Calculated properties

Calculations on the aqueous reaction Si(NH2)F2-N(SiH3)2 + F⁻ (Si–N cleavage, SiN_x cluster model) (3 further explicit waters, etchant at 1 mol/L, associative path) with DLPNO-CCSD(T)/CBS//B3LYP-D4 plus ωB97M-V/SMD solvation (remark: this method missed its lab check; in ωB97M-V/SMD it lies below a neighboring minimum, so is no barrier from that side) yield a Gibbs energy of the third transition state relative to the separated reactants (H transfer, 25 °C) of 26.1 kJ/mol.

Calculations on Ge-O bond cleavage in GeH3-OH by HF in aqueous solution (3 further explicit waters, etchant at 1 mol/L, associative path) with LC-ωPBE-D3(BJ)/SMD//B3LYP-D4 (remark: this method missed its lab check; no saddle was found, so a constrained structure stands in for it) yield a Gibbs energy of the third transition state relative to the separated reactants (Ge-O breaks, 25 °C) of 14.9 kJ/mol.

Calculations on the aqueous cleavage of the Ge-O bond of Ge(OH)3-OGe(OH)3 (a cluster model of GeO2) by H2PO4⁻ (3 further explicit waters, etchant at 1 mol/L, associative path) with ωB97M-V/SMD//B3LYP-D4 (remark: this method missed its lab check; in ωB97M-V/SMD it lies below a neighboring minimum, so is no barrier from that side) yield a Gibbs energy of the third transition state relative to the separated reactants (Ge-O breaks, 25 °C) of 13.3 kJ/mol.

With r2SCAN-D4/SMD//B3LYP-D4, we obtain for the aqueous cleavage of the Si-O bond of Si(OPO(OH)2)(OSiH3)2-OSiH3 (a cluster model of SiO2) by water (helped by H3PO4) (3 further explicit waters, etchant at 1 mol/L, associative path) (remark: this method missed its lab check; in ωB97M-V/SMD it lies below a neighboring minimum, so is no barrier from that side) a Gibbs energy of the third transition state relative to the separated reactants (Si-O breaks, 25 °C) of 30.4 kJ/mol.